[HSE06 (relaxed in HSE06)] H_i in a-In-Sc-O (In:Sc = 5:1) (remark: a learned potential made the glass; not checked against measurements; some of its traps are shallow in r2SCAN, and may ionise in a larger cell): standard deviation over sites of the energy as a hydroxyl beside two trapped electrons less that as a hydride (charge -1) = 0.47 eV
[r2SCAN+rVV10] rutile-type TiO2 with 2 substitutional In on the Ti sublattice and 2 interstitial H per 8-formula-unit cell, lowest-energy ordering sampled, stress-free Pm structure (remark: not checked against measurements; another form of the cell is lower in this method): calculated band gap = 2.73 eV
[optB88-vdW//rev-vdW-DF2] the reaction CH2CHCH* → CH2CCH* + H* on Rh(100) (remark: the same calculation in rev-vdW-DF2 missed its lab check): activation barrier from the adsorbed reactant = 0.29 eV
[r2SCAN+rVV10] GaN(10-10) passivated by one OH on each outermost Ga and one H on each outermost N, after replacing 6.1 OH per nm² by F, reaction OH(surface) + HF(g) → F(surface) + H2O(g), in-plane supercell area: 0.99 nm2 (remark: not checked against measurements): mean reaction energy (from zero up to this coverage) = -0.26 eV, mean reaction energy (from 4.1 per nm² up to this coverage) = -0.25 eV